V2AlC [P63/mmc], Ge on C's site | r2SCAN meta-GGA | μ(Ge) 0 μ_B | relaxation volume ΔV_rel 16.1 Å3 | shortest germanium-vanadium distance 2.24 Å
titanium disilicide [Cmcm], diffusion of interstitial Ge, axes a < c < b | r2SCAN meta-GGA | μ(Ge) in the lowest-energy state 0 μ_B | relaxation volume in the lowest-energy state 22.8 Å3 | shortest Ge–Si interatomic distance in the most stable configuration 2.43 Å | shortest Ge–Ti interatomic distance in the most stable configuration 2.60 Å